First-principles data

At the TPSS level, a (1 0 0)-oriented SnSiO₄ surface [#31] (thickness t = 5.9 Å) shows an electron affinity of 5.96 eV.
According to PBE+D3(BJ), W₄Se₅S₃ [#8] has a computed max. energy gap near EF of 0.855 eV and a computed occupied-unoccupied gap of 0.855 eV.
At the DFT-LDA level, Ba3Zr2SnO9 [Cmmm] (remark: doubtful: it includes the strain energy of another functional's geometry) shows an E_f of -3.33 eV per atom.
According to PBE+D3(BJ), the (11-20) surface of PbSiC2 [P3m1] (3.4 Å film) has an IP of 4.98 eV.
According to DFT (PBEsol), a (112̄0)-oriented SnSi₃ surface [#160] (H-terminated 6.0 Å slab) has an IP of 4.79 eV.
According to PET-OMat-S (machine-learned potential), a (0 1 0)-oriented MoW₂ surface [#69] (thickness t = 11.1 Å) has a specific surface energy of 3.06 J/m^2.
According to HSE06@PBE, C substituting for N (next to 3 B) in SbBN2 [P-3m1] (1 in 16) has a computed occupied-unoccupied gap of 1.420 eV, a net spin magnetic moment per cell of 1 μ_B and a highest spin magnetic moment among all atomic sites of 0.178 μ_B.
According to DFT (PBE), a Pt_Ir center in A15 IrTi₃ (1-in-8 replacement) has an energy of substitution of -0.33 eV.
According to DFT (PBE), Bi substituting for S in rock-salt CdS [Fm-3m] (1 in 16) (remark: doubtful: the moment doesn't fit the electron count, so bands are partly filled on this k-mesh) has a net spin magnetic moment per cell of 0.743 μ_B and a highest spin magnetic moment among all atomic sites of 0.172 μ_B.
According to r2SCAN meta-GGA, an Y_Mg center in Zn₃MgO₄ [#156] (1-in-4 replacement) has a unit-cell parameter a of 3.316 Å, a length of lattice vector c of 10.34 Å, a doped-site bond distance d_avg, averaged over the 4 nearest neighbours of 2.126 Å and a ΔV_atom/V_atom of 3.755 %.
According to DFT (PBE), a (112̄0)-oriented hcp Rh surface [#194] (thickness t = 5.5 Å) has an E_vac − EF of 4.66 eV. When Rh (Fm-3m) is measured, the work function is 4.98 eV (thermionic).
According to HSE06@PBE, a Sb_S center (site 1 of 2) in LiHS [#26] (1-in-8 replacement) has a computed max. energy gap near EF of 1.958 eV, a computed occupied-unoccupied gap of 1.067 eV, a net spin magnetic moment per cell of 1 μ_B and a highest spin magnetic moment among all atomic sites of 0.286 μ_B.
According to r2SCAN meta-GGA, a (112̄0)-oriented Hf₂CN surface [#166] (thickness t = 8.1 Å) has an E_vac − EF of 3.17 eV.
At the revPBE+D3(BJ) level, Cd substituting for Ga in alpha-Ga2O3 [R-3c] (25% Cd) shows a computed max. energy gap near EF of 2.106 eV and a computed occupied-unoccupied gap of 0.000 eV. When undoped Ga2O3 (α, corundum, R-3c) is measured, the band gap is 5.1 eV.
According to PET-OMAD-S+D3(BJ) (machine-learned potential), BiSbSeTe2 [R3m] has a Voigt–Reuss–Hill shear modulus of 25.88 GPa, a Hill Young's modulus EH of 66.00 GPa, a C11 of 78.25 GPa, a C12 of 25.26 GPa, a C13 of 40.11 GPa and a C33 of 74.06 GPa.
At the r2SCAN meta-GGA level, a (1 0 1)-oriented Mn₂LaSi₂ surface [#139] (thickness t = 11.1 Å) shows a near-Fermi-level density of states (DOS, window half-width ≈ 0.2 eV) of 0.676 states/eV per atom, a spin polarisation in the vicinity of the Fermi level of -18.21 % and a highest spin magnetic moment among all atomic sites of 3.300 μ_B.
At the PET-OMat-S (machine-learned potential) level, a Ga_Si center (site 5 of 5) in PbGeSi₁₄ [#111] (1-in-28 replacement) shows an energy of substitution of 0.23 eV.
At the DFT (PBEsol) level, BaPbTi2O6 [I4mm] shows an alloy formation enthalpy from the P4mm parent compounds PbTiO₃ and BaTiO₃ of 1.811 meV/atom.
At the PBE+D3(BJ) level, a freestanding sheet of NiPtSe₂ [#160] (N = 4 layers) (remark: doubtful) shows an E_vac − EF of 5.01 eV.
According to DFT-LDA, the (11-20) surface of Al2CO [P-6m2] (3.4 Å film) has a specific surface energy of 1.36 J/m^2.
According to Stillinger-Weber (force field), ZnCd₂S₂Se [#119] has a volume of 23.9 Å3/atom.
At the SevenNet-0 (machine-learned potential) level, MoIrO₅ [#38] shows a Voigt–Reuss–Hill shear modulus of 41.38 GPa and a Hill Young's modulus EH of 115.1 GPa.
According to optB88-vdW, a (112̄0)-oriented ZrHfN₂ surface [#187] (thickness t = 7.9 Å) has an E_vac − EF of 4.02 eV.
At the RPBE level, B31 NiSi (remark: doubtful: it includes the strain energy of another functional's geometry) shows an E_f of -0.41 eV per atom. When it is measured, the formation enthalpy is -89.6 kJ/mol (298 K).